DFT results

| formula | theory | R_Rh–Cl (reacting bond in reactant 1) [angstrom] | Mayer bond index for the Rh-Cl bond that reacts in the first reactant | Hirshfeld charge of Rh in the first reactant [e] | separation between the H and F atoms of the second reactant's reacting bond [angstrom] | Mayer bond order of the reacting H-F bond in the second reactant |
|---|---|---|---|---|---|---|
| reaction of RhCl2F with HF to form RhClF2 and HCl in the gas phase | ωB97X-D3(BJ) | 2.16 | 1.14 | 0.56 | 0.93 | 0.97 |